r²SCAN+rVV10 run on amorphous LaAlO3, one Ne atom, at one cell's lowest site, centred 2.5 Å from the nearest atom of the undisturbed glass, closest contact Ne to O 2.64 Å, at rest (remark: a learned potential made the glass; a structure isn't fully relaxed; a lower site may be missing) finished: Bader topological charge of Ne = -0.05 e, maximum displacement d_max of any glass atom = 0.21 Å, E_strain (glass) = 0.07 eV
r²SCAN+rVV10 run on vitreous ZrSiO4, one Ne atom, at one cell's lowest site, centred 2.52 Å from the nearest atom of the undisturbed glass, closest contact Ne to O 2.59 Å, at rest (remark: a learned potential made the glass) finished: Bader topological charge of Ne = -0.03 e, maximum displacement d_max of any glass atom = 0.07 Å, E_strain (glass) = 0.01 eV